Within DFT-r2SCAN, the complex formed by a nitrogen self-interstitial and a nitrogen self-interstitial in hexagonal gallium mononitride (charge 0, C1 symmetry, local vibrational mode: the 3rd highest of 7 found about its light atoms) is found to have a ¹⁴N → ¹⁵N isotope shift of the harmonic frequency with both defect N atoms substituted of -19.9 1/cm and a harmonic mode shift Δν on ¹⁵N labelling of one ¹⁴N site 1.36 Å away from the defect N of -13.8 1/cm.
The complex formed by a lanthanum dopant on a zirconium site and a vacant oxygen site in ordered Hf₀.₅Zr₀.₅O₂ [Pc] (1Hf+2Zr-coordinated O site (mean 2.11 Å), net spin polarization 1 μB in the -2 charge state and 0 μB in the -3 charge state) was studied in HISS (remark: one charge is never the lowest (negative U); this method missed its lab check), where its (2−/3−) triple acceptor level above the valence band equals 5.96 eV and its (2−/3−) triple acceptor level below the conduction band equals 0.54 eV.
Within transition-state theory on RPBE with r2SCAN+rVV10's prefactor, a lone Pd adatom on stepped Au(111) at the B step (triangular microfacet) (remark: the same calculation in r2SCAN+rVV10 missed its lab check on barriers; only a scale, as the barrier is under 3 kT) is found to have a rate constant k(25 °C) per path for terrace hops of 1.7e+11 s⁻¹, a rate constant k(100 °C) per path for terrace hops of 2.9e+11 s⁻¹, a rate constant k(250 °C) per path for terrace hops of 5.2e+11 s⁻¹ and a rate constant k(400 °C) per path for terrace hops of 7.2e+11 s⁻¹.
the intermediate in the aqueous cleavage of the Si-Cl bond of Si(SiH3)3-Cl (a cluster model of silicon after a halogen's etch) by HF (6 further explicit waters, etchant at 1 mol/L, associative path; at this point: adduct) was studied in B3LYP-D4/C-PCM, where its r(Si–Cl_leaving) equals 2.619 angstrom, its Si-F bond length (entering group) equals 1.773 angstrom and its angle θ between the newly formed bond and the bond to the leaving group (LG) equals 180 deg.
Substitutional tungsten in c-elemental silicon (charge -1, spin 1/2, about D2d symmetry, nucleus: Si with 4 Si at 2.35 to 2.36 Å, 4.52 Å from the atom with the most spin, mean of 8 alike) was studied in DD-PBE0 on HSE06 geometries (remark: the isotropic part lacks core polarization), where its A_iso(²⁹Si) equals 1.54 MHz and its ²⁹Si dipolar hyperfine coupling T (A∥ = a_iso + 2T) equals -0.20 MHz.
An ordered monolayer of the phosphonic acid C11H26NO3P (R-PO(OH)2 → RPO3H* + ½ H2, R = 11-aminoundecyl) on unmodified molybdenum (110) (packing density 4.09 molecules/nm², 2 per supercell) was studied in optB88-vdW on rev-vdW-DF2 geometries (remark: this kind of calculation missed its lab check; such changes were mostly too negative; noisy by about 0.05 eV), where its coating-induced work function change equals -2.88 eV.
The etch step (*Ge)3GeBr + HCl(g) → (*Ge)2GeBrCl + *GeH (HCl breaking the Ge-Ge back bond) on Ge(111), with one Br on each top Ge atom (1.25 nm² cell) was studied in rev-vdW-DF2//r2SCAN+rVV10 (remark: not checked against measurements), where its adsorption energy E_ads prior to reaction, with negative values for exothermic adsorption equals -0.16 eV and its reaction energy with the separated reactants as the zero of energy equals 1.73 eV.
Within LAK ΔSCF on r2SCAN geometries, the nearest metal to an H on metal at interstitial H (charge -1) in amorphous Ga-Zn oxide (Ga:Zn = 1:1) (remark: not checked against measurements; a learned potential made the glass; some sites include a lasting rearrangement of the glass; most sites probably have a lower form) is found to have an intersite spread in the chemical shift of the Ga 2p photoelectron binding energy (1σ, restricted to the 9 sites where that atom is Ga) of 0.19 eV.
Within DFT-r2SCAN, calcia [Fm-3m] (tensile axis ∥ [100], all other σij = 0) is found to have an ε_trans along [010] at ε_axial = +1% of -0.2 %, an ε_trans along [010] at ε_axial = +2.5% of -0.5 %, an ε_trans along [010] at ε_axial = +5% of -0.9 % and an ε_trans along [010] at ε_axial = +7.5% of -1.3 %.
Within r2SCAN+rVV10, polar orthorhombic (Pca21) ZrO2 with La on 6.25% of the cation sites and compensating vacancies on 1.56% of the O sites ((111) film at -2% biaxial strain, one quasi-random Zr30La2O63 cell) is found to have a σin-plane, mean (+ tensile, − compressive) of -7.0 GPa.
Within r2SCAN+rVV10, Se-substituted polar orthorhombic ZrO₂ (Pca2_1) with Se on 3.12% of the anion sites (uniform P → −P switching, polar ↔ spacer layer conversion, unstressed Zr₃₂O₆₂Se₂ cell) is found to have a mean distance moved by the anions relative to the cations of 0.636 angstrom and an effective charge of an anion over its travel of -1.97 e.
a three-Ga-backed N dangling-bond trap near Si₃N₄ on polar-face GaN (0.8 Å into the GaN from interface 2, the N face, (000-1), of GaN against Si3N4, total charge 0, reaction: N• + H2 → N-H + H) was studied in DFT-r2SCAN (remark: one path at one site in one model; not checked against measurements), where its energy of the separated products relative to the separated reactants equals -0.10 eV.
Within DFT-r2SCAN, an isolated [110] wire in vacuum, 0.42 nm in diameter, of tantalum(IV) carbide [Fm-3m] (4 atoms/cell, cell formula Ta₂C₂) (remark: magnetic here, unlike the bulk, perhaps spuriously) is found to have an average bond length change upon relaxation from the ideal cut of -10.2 % and a maximum internuclear distance across the wire of 2.4 angstrom.
Within r2SCAN+rVV10, the reaction C-C + HBr → C-Br + H-C of one molecule with one C-C bond in a-C:H with a hydrogen content of 36 at.% (simulation cell C₉₆H₅₄) (scission of a representative 1.58 Å C–C bond, attacked end attached to 2 H and 2 C, leaving end to 1 H and 3 C at 101°, 106° and 113° relative to the scissile bond) (remark: this method missed its lab check on reaction energies; the glass is a bond-switching model) is found to have a free energy change of the reaction at 25 °C with every gaseous species at 1 bar of 0.51 eV, a free energy change of the reaction at 400 °C with every gaseous species at 1 bar of 1.11 eV and a free energy change of the reaction at 900 °C with every gaseous species at 1 bar of 1.89 eV.
Within DFT-r2SCAN, a Zn atom (bonded to 4 O; 3.72 Å from the defect) at interstitial H (charge +1; as a hydroxyl; nearest metals Zn at 2.2 Å, Zn at 2.4 Å, Zn at 2.4 Å, Zn at 2.5 Å and Zn at 3.2 Å) in amorphous In-Ga-Zn oxide (In:Ga:Zn = 2:1:3) (remark: not checked against measurements; a learned potential made the glass; includes a lasting rearrangement of the glass; without the cell's charged background, about 0.2 eV higher per unit of positive charge; with the core hole its sign may differ) is found to have an initial-state contribution to the Zn 1s binding energy shift from the average over Zn atoms in the defect-free film of -0.41 eV and an initial-state zinc 1s core-electron binding energy minus that of the same atom without the defect of -0.06 eV.
ZnO with 4.17% cation-site La doping compensated by 2.08% cation-site vacancies in the layered-hexagonal (h-BN-type) phase, layers held planar (zero pressure, one Zn₄₅La₂O₄₈ SQS) was studied in r2SCAN+rVV10 (remark: not checked against measurements), where its unit-cell edge length a equals 3.433 angstrom and its c equals 4.473 angstrom.
the aqueous oxidation of the Si-Ge bond of Si(GeH3)(OH)2-GeH3 (a cluster model of SiGe) by H2O2 (1 further explicit water, etchant at 1 mol/L, multistep oxidation) was studied in ωB97M-V/C-PCM//B3LYP-D4 (remark: this method missed its lab check; ωB97M-V's barriers for Ge and SiGe are far above those from measured etch rates), where its Gibbs free energy barrier at 25 °C (largest rise from the reactants or any preceding minimum) equals 106.5 kJ mol⁻¹ and its log10 of the pseudo-first-order Eyring rate constant per bond in s⁻¹ at 25 °C and 1 mol/L etchant equals -5.9.
Within DFT-r2SCAN, NaCl [Fm-3m] (in shear on (110) along [1-10], other stresses relaxed) (remark: this method missed its lab check; in r2SCAN an instability sets in before the peak) is found to have an ideal shear strength (first maximum of the true stress) of 3.06 GPa and a normalized ideal shear strength τ_max/G of 0.128.
Al₃Hf [I4/mmm] (stoichiometric compound, Al3Ti-type (D0_22) structure) was studied in PBEsol + transition-state theory with r2SCAN vibrations (remark: the same calculation in r2SCAN missed its lab check on diffusion in compounds; a lower path may exist), where its local Arrhenius slope −kB ∂ln D/∂(1/T) at 300 °C for net-transport, non-tracer D of whole formula units within the basal plane equals 3.62 eV, its log10[Df.u. (cm² s⁻¹)] for net mass transport, not tracer diffusion, at 100 °C, ⊥ c equals -51.3, its log10[Df.u. (cm² s⁻¹)] for net mass transport, not tracer diffusion, at 300 °C, ⊥ c equals -34.2 and its log10[Df.u. (cm² s⁻¹)] for net mass transport, not tracer diffusion, at 400 °C, ⊥ c equals -29.5.
The band of the O-H stretch of weakly hydrogen-bonded OH bonded to Si (the higher in wavenumber of 2 such; 2 modes per cell) at the reacting site before the step O-HfCl3* + O → O-HfOCl2* + Cl (earlier: HfCl4 binds at O-H and loses Cl as HCl) on OH-terminated α-cristobalite SiO₂(101) with 4.9 single Si-OH groups per nm² (cell area 1.6 nm²) was studied in DFT-PBEsol, where its average length of the bonds undergoing the stretching vibration equals 0.978 angstrom.
Within HSE06 ΔSCF, an O atom (bonded to 2 Si at 1.62 to 1.63 Å with an angle of 149°; 2.7 Å from the defect's centre; at the Si0.75Ge0.25/SiO2 interface at the channel's lower face) at a Si dangling bond (backed by two Ge and one O) with added CH3 (charge 0; 1.1 Å into the amorphous SiO2 from the Si0.75Ge0.25/SiO2 interface at the channel's lower face) in a stack of HfO2/SiO2 on Si0.75Ge0.25(001) strained to Si (remark: atoms' shifts narrowly missed their lab check; one small model of the interface; the alloy is an ordered stand-in) is found to have a ΔBE (O 1s, same atom, with defect minus without) of -0.11 eV.
Vanadium (V, which isn't a vacancy) on La's site in hexagonal La2O3 [P-3m1] (net spin 3 μB at charge -1 and 4 μB at charge -2, in a metastable form at charge -1) was studied in HISS (remark: it has rearranged away from the named sites; a real capture probably passes through an excited state; such barriers missed their lab check, and real ones can be far lower), where its electron capture barrier Eb (classical, CCD, initial charge state q = -1) equals 0.11 eV and its Marcus activation energy for electron capture by the defect in charge state -1 equals 0.11 eV.
A selenium dopant on an oxygen site in α-aluminium oxide (charge +1, spin 1/2, about C2 symmetry, nucleus: Al with 5 O at 1.75 to 2.11 Å and 1 Se at 2.18 Å, 2.18 Å from the atom with the most spin, mean of 2 alike) was studied in r2SCAN on HSE06 geometries (remark: this charge is never the stable one), where its quadrupole coupling constant CQ(²⁷Al) equals -12.7 MHz and its net unpaired spin inside the atomic Voronoi polyhedron equals -0.004 electrons.
The reaction Si-Si + NH3 → Si-NH2 + H-Si of one molecule with one Si-Si bond in SiN:H (Si-rich, amorphous, H content 13 at.%, model Si₅₂N₅₆H₁₆) (scission of a representative 2.34 Å Si–Si bond, attacked end attached to 3 N and 1 Si, leaving end to 2 N and 2 Si at 98°, 118° and 121° relative to the scissile bond) was studied in transition-state theory on r2SCAN+rVV10 (remark: not checked against measurements; the glass is a bond-switching model; other bonds change too; may be several orders of magnitude too high; leaves out any barrier to the bond's final parting; no tunnelling or back reaction), where its log10(r/s⁻¹) for the per-bond rate r at 25 °C and an equilibrium gas pressure of 1 bar equals -34.6.
Within r2SCAN with semicore states, an In atom (bonded to 5 O at 2.00 to 2.39 Å) in amorphous oxide with a metal composition of In:Ga:Zn = 1:2:1 (sample 5, generated by quenching, no defect introduced) (remark: such values missed their lab check, which had only other elements; a learned potential made the glass; the sign means little, as η is near 1) is found to have a ¹¹⁵In nuclear quadrupole coupling constant (C_Q) of 447 MHz.
the aqueous conversion of [Fe(C6H15NO3)(H2O)5]³⁺ (octahedral, sextet, ligand bound by 1 alcohol O, protonated at alcohol O ×2 and amine N) to [Fe(C6H15NO3)(H2O)4]³⁺ (octahedral, sextet, ligand bound by 1 alcohol O and 1 alcohol OH, protonated at alcohol O, amine N and coordinated alcohol O) (balanced by liquid water; ligand, in any protonation state: triethanolamine) was studied in r2SCAN-D4/SMD//B3LYP-D4 with no outer waters (remark: not checked against measurements), where its standard Gibbs free energy change at 25 °C equals 18.0 kJ mol⁻¹.
Within HSE06-D3(BJ)//r2SCAN+rVV10, the reaction Ga(NH3)* + NH3(g) → Ga(NH3)2* at the added Ga atom (originally bonded to 6 F) on GaF3(01-12) with one added GaF3 unit (2.01 nm² cell) (remark: not checked against measurements; a state may be metastable) is found to have a ΔE_uptake of the ligand of -1.57 eV.
A Ga atom (neighbours O at 1.80, 1.87, 1.88 and 1.88 Å; nearest metal Ga at 2.87 Å; 2.11 Å from the defect) at an O vacancy (charge +2; the missing O was bonded to 2 Ga and 2 Zn; nearest metals Ga at 2.1 Å, Zn at 2.2 Å, Ga at 2.4 Å, Ga at 3.5 Å and Zn at 3.5 Å) in amorphous oxide of Ga and Zn in the atomic ratio 2:1 was studied in r2SCAN ΔSCF (remark: not checked against measurements; a learned potential made the glass; includes a lasting rearrangement of the glass; without the cell's charged background, about 0.2 eV higher per unit of positive charge), where its XPS chemical shift ΔEb of the Ga 2p level relative to its mean in the defect-free film equals 0.45 eV.
Within DFT-HSE06, a C atom (bonded to 1 C at 1.31 Å and 2 Si at 1.83 Å; bonded to the added C; 6.0 Å into the 4H-SiC from the interface at the Si face (0001) of 4H-SiC) at interstitial C (charge +1; spin moment 1 μB; 6.8 Å into the 4H-SiC from the interface at the Si face (0001) of 4H-SiC) in a stack of SiO2 on the polar faces of 4H-SiC (remark: one small model of the interface) is found to have a ground-state IAO charge of C of -0.47 e.
MeCpH* → MeCp* + H* on Rh(100) (MeCpH: 1-methylcyclopentadiene) was studied in harmonic transition-state theory on optB88-vdW//rev-vdW-DF2 (remark: the same calculation in rev-vdW-DF2 missed its lab check on barriers), where its base-10 logarithm of the forward reaction rate constant in s⁻¹ at 200 °C equals 11.2, its base-10 logarithm of the forward reaction rate constant in s⁻¹ at 300 °C equals 11.5, its base-10 logarithm of the forward reaction rate constant in s⁻¹ at 400 °C equals 11.7, its lg(k_rev/s⁻¹) at 300 °C, site-normalised, unit coverages equals 3.9 and its log10 of the reactive sticking probability at 300 °C equals 0.0.
Within HSE06 on r2SCAN geometries, a Zn atom (bonded to 4 O; 3.62 Å from the defect) at an O vacancy holding two H (charge 0; as two H on metals; the missing O was bonded to 2 Ga and 2 Zn; nearest metals Zn at 1.9 Å, Ga at 2.0 Å, Ga at 2.1 Å, Zn at 2.4 Å and Zn at 3.4 Å) in amorphous In-Ga-Zn oxide (In:Ga:Zn = 1:3:2) (remark: such values missed their lab check; a learned potential made the glass) is found to have a zinc-67 quadrupolar coupling C_Q of 25.0 MHz.
Within PBEsol on r2SCAN geometries, a beryllium dopant on a tantalum site in Ta₅N₆ [P6₃/mcm] (lowest-energy inequivalent site) (remark: not checked against measurements) is found to have a Be impurity formation energy, referenced to bulk Be and bulk Ta of 0.42 eV.